DFT results

Y4LiZn in P4/mmm; r2SCAN+D3(BJ)+SOC; ΔEf: -0.1 eV per atom
B2AsSb in R3m, on the lattice of B2PSb; PET-OMAD-S (machine-learned potential) (remark: without LO-TO splitting); highest Γ-point phonon frequency: 734 cm-1
ZnHfO3 in R3c, +1.5% uniaxial strain along [1-100]; r2SCAN; average Poisson strain: -0.489 %
Cs2Ca2Br5Cl in Amm2, No. 38; r2SCAN; CBM effective mass: 0.47 mₑ